Simulation summary

Crystal, Symmetry, System, Functional, me* [mₑ]
SnGeSi2O8, Pm, +1.5% biaxial strain in the (001) plane, r2SCAN+D3(BJ)-ATM, 0.34
AsAl2BN4, "Pm, #6", -, WC, 0.95